With r2SCAN+rVV10, we obtain for one Xe atom in low-k organosilicate glass (SiCOH) with a 1:1 CH3:Si ratio (Si22C22O33H66 supercell) (transition state at a single cell's bottleneck: centre to nearest atom of the empty glass 0.87 Å, shortest guest–glass separation Xe···H 2.90 Å) (remark: the glass is a bond-switching model; a lower path may be missing) a highest harmonic frequency of the guest (host atoms fixed) of 80 cm-1 and a 2nd largest harmonic wavenumber of the guest species with the host immobilized of 70 cm-1.
With RPBE//r2SCAN+rVV10, we obtain for the removal of one surface atom as MgCl2(g) on hydroxylated MgO(111) surface (13.1 bridging OH per nm²) after substitution of 6.6 OH per nm² with Cl (surface unit cell of 0.92 nm²) (remark: not checked against measurements; an upper bound) a lowest removal energy found among the sites, with any ligands supplied by the surface of 1.06 eV.
With DFT-r2SCAN, we obtain for diamond-structure Si (Fd-3m) in which As replaces 1.85% of the atoms (N_As = 9.2×10²⁰ cm⁻³) (periodic dopants in the neutral charge state, lattice vectors of the r2SCAN-relaxed undoped host, spin-orbit effects omitted) (remark: the same calculation in HSE06 missed its lab check) a calculated doped-minus-undoped band gap difference using the host-like band edges of -0.008 eV.
With PBEsol on rescaled r2SCAN geometries, we obtain for Br bound to a monovacancy in iridium (Fm-3m) (nearest neighbors of Br: 12 Ir) (remark: not checked against measurements; the small cell strains the interstitial, raising its energy) an interstitial Br–vacancy binding energy without zero-point correction (positive = attractive) of 8.52 eV and a Br–vacancy binding energy (relative to interstitial Br, positive for attraction, with r2SCAN ZPE correction) of 8.57 eV.
With ωB97M-V/SMD//B3LYP-D4, we obtain for the cleavage of the Si–N bond of the silicon nitride cluster model Si(NH2)2F-NHSiH3 by HF in aqueous solution (4 extra explicit H2O, [etchant] = 1 M, associative pathway) (remark: this method missed its lab check) an electronic energy of the adduct (third intermediate) referenced to the infinitely separated reactants of -163.6 kJ/mol, an electronic energy change from the separated reactants to the fourth transition state (transfer of hydrogen) of -121.4 kJ/mol, an electronic energy of INT4 (adduct) relative to the separated reactants of -131.9 kJ/mol, a fifth-intermediate (adduct) electronic energy referenced to the reactants at infinite separation of -123.4 kJ/mol, an electronic energy of the sixth transition state relative to the separated reactants (Si-N breaks) of -110.2 kJ/mol and an electronic energy of the exit-channel complex relative to the separated-reactant asymptote of -153.2 kJ/mol.
With LC-ωPBE-D3(BJ)/SMD//B3LYP-D4 with no outer waters, we obtain for the aqueous conversion of [TeCl(OH)3(H2O)2] (distorted octahedral, singlet) to [TeCl(OH)3(H2O)] (square pyramidal, singlet) (water in the balanced reaction taken as liquid) (remark: not checked against measurements) a standard Gibbs free energy change at 25 °C of -12.1 kJ/mol.
Calculations on the gas-phase reaction Si(iBu)(NMe2)3 → Si(NMe2)3 + iBu with a collision-limit estimate on CCSD(T)//PBE0-D3(BJ) (remark: not checked against measurements) yield a log10 of the upper-bound first-order rate constant (s⁻¹) in the high-pressure limit at 200 °C of -19.5, a log10 of the upper-bound first-order rate constant (s⁻¹) in the high-pressure limit at 300 °C of -12.3 and a log10 of the upper-bound first-order rate constant (s⁻¹) in the high-pressure limit at 400 °C of -7.2.
With PBE0-D3(BJ)/SMD//B3LYP-D4, we obtain for the cleavage of the Zr–O bond by aqueous F⁻ in the Zr(OH)3-OZr(OH)3 cluster model of ZrO2 (3 additional explicit H₂O, etchant at 1 mol L⁻¹, path starting with binding of the new group at the metal center) (remark: this method missed its lab check; includes the metal's uptake of water; the metal may hold too few waters; forms with a further bridge, which can be much lower, were left out) a relative Gibbs energy of the pre-reactive complex (25 °C, separated reactants as zero) of -19.6 kJ/mol, a ΔG‡(TS1) vs. separated reactants (Zr–F formation, 25 °C) of 13.0 kJ/mol, a relative free energy of the pre-cleavage intermediate carrying a new non-aqua ligand on the metal (25 °C, sum of isolated reactants set to zero) of -55.6 kJ/mol, a Gibbs free energy of TS2 (Zr–O bond cleavage) relative to the separated reactants at 25 °C of -13.1 kJ/mol and a relative free energy of the product complex (PC) at 25 °C, with the sum of the isolated reactants set to zero of -35.8 kJ/mol.
Calculations on an isolated Cu⁰–La⁰ atom pair (lowest-energy electronic solution found, vs. two non-interacting atoms) with scalar-relativistic PBE0 (remark: not checked against measurements) yield an interaction energy at a separation of 2.2 Å of -1.031 eV.
Calculations on F-doped amorphous Ga-Zn-O (one F_O, Ga:Zn = 1:1) (on a threefold O site with Ga (1.83, 1.88 Å) and Zn (1.99 Å) neighbors in the defect-free host, Fermi energy at the conduction band edge, with respect to ½F2 and ½O2) with HSE06 (relaxed in HSE06) (remark: a learned potential made the glass; not checked against measurements; one site in one model) yield a defect formation energy, q = +1 of 0.35 eV.
Calculations on single Ru atom on freestanding monolayer 1H-WS2 with one W and its six coordinating S atoms removed with r2SCAN+rVV10 (remark: not checked against measurements; the empty opening is metastable; the atom falls into the opening, which then holds it; leaving the opening costs more) yield a penetration barrier through the sheet from the landing site of 0.00 eV.
With transition-state theory on rev-vdW-DF2//r2SCAN+rVV10, we obtain for the reaction O-H* + MoO2Cl2 → O-MoO2Cl* + HCl (first ligand exchange) on hydroxylated monoclinic ZrO2(001) with 7.5 bridging OH/nm² (surface cell area 1.07 nm²) (remark: r2SCAN+rVV10 missed its lab check on barriers) a decadic logarithm of the rate per available site in 1/s, from the gas phase over the barrier, at 1 Torr and 400 °C of 1.8, a common logarithm of the rate constant in s⁻¹ for the adsorbed reactant to cross the barrier at 100 °C of -6.1, a common logarithm of the rate constant in s⁻¹ for the adsorbed reactant to cross the barrier at 200 °C of -1.8, a common logarithm of the rate constant in s⁻¹ for the adsorbed reactant to cross the barrier at 300 °C of 1.0 and a common logarithm of the rate constant in s⁻¹ for the adsorbed reactant to cross the barrier at 400 °C of 2.9.
With PBE0-D3(BJ), we obtain for the gas-phase reaction Al(Me-amd)(CH3)2 → Al(CH3NC(CH3)NCH2)(CH3)2 + H (Me-amd: N,N'-dimethylacetamidinate) (remark: not checked against measurements) a ΔH_298K of reaction of 347.6 kJ/mol and a reaction entropy at 298 K and 1 bar of 106 J/(mol K).
Calculations on the tantalum interstitial (Ta_i) in baddeleyite-type hafnium oxide (net spin moment: 1 μB for charge +4, 0 μB for charge +3) with DFT-HSE06 (remark: the spin is unsure; an unsure charge correction) yield a (4+/3+) level relative to the valence band maximum of 3.08 eV and a (4+/3+) level's depth below the conduction band minimum of 2.64 eV.
Calculations on the decomposition of SiH3Cl* to SiH2Cl* + H* over silicon-terminated tetragonal MoSi2(112) with preadsorbed fluorine (14.5 atoms/nm²) (1.24 nm² surface supercell) with optB88-vdW//rev-vdW-DF2 (remark: the same calculation in rev-vdW-DF2 missed its lab check on clean surfaces' barriers; the layer has a lower arrangement that the search missed; the surface itself rearranges; the layer rearranges into a higher form than its reference, and a lower one may exist; may include a further rebuilding of the surface) yield a saddle-point energy with respect to the gaseous reactant of 0.98 eV.
Calculations on the gas-phase ligand-exchange reaction AlH(CH3)2 + SiH2Cl2 → AlH2(CH3) + SiHCl2CH3 with transition-state theory with Eckart tunneling on PBE0-D3(BJ)//ωB97X-D3(BJ) (remark: not checked against measurements) yield a log₁₀ of the rate coefficient in cm³ molecule⁻¹ s⁻¹ at 100 °C in the high-pressure limit of -23.3, a log₁₀ of the rate coefficient in cm³ molecule⁻¹ s⁻¹ at 200 °C in the high-pressure limit of -21.6, a log₁₀ of the rate coefficient in cm³ molecule⁻¹ s⁻¹ at 300 °C in the high-pressure limit of -20.5 and a log₁₀ of the rate coefficient in cm³ molecule⁻¹ s⁻¹ at 400 °C in the high-pressure limit of -19.7.